Q: What does an independent-particle absorption spectrum (r²SCAN+rVV10, shifted to HSE06's gap) give for Ca3GeO in Pnma (gap: HSE06, wavelength: 589, thickness: 500)?
A: The theoretical blueshift of the optical absorption onset from the electronic band gap is 0.02 eV, the real refractive index (589 nm) is 3.37 and the birefringence at 589 nm is 0.031.